{"compound": "β-Si₃N₄", "system": "Pt dopant on a Si site, charge +1, spin 1/2, about Cs symmetry, nucleus: N with 2 Si at 1.74 Å and 1 Pt at 1.84 Å, 1.84 Å from the atom with the most spin", "method": "PBEsol on HSE06 geometries", "¹⁴N isotropic hyperfine coupling constant [MHz]": 8.79, "¹⁴N anisotropic hyperfine constant b (A∥ = a + 2b) [MHz]": 5.74, "¹⁴N NQCC [MHz]": -1.39, "site spin magnetisation (Voronoi-cell integration) [electrons]": 0.090}